Calculated properties

cubic Ir [Fm-3m, cubic], surface step with line direction [1-10] on the (110) plane, single-layer height, without reconstruction by RPBE on rescaled PBEsol geometries (remark: the same calculation in r2SCAN+rVV10 missed its lab check; not converged with the slab's thickness or the k-mesh; the unreconstructed terrace may be unstable against steps) -> step formation energy per length (extrapolated to an isolated step from terraces 5.8 to 13.4 Å wide) -48.9 meV/Å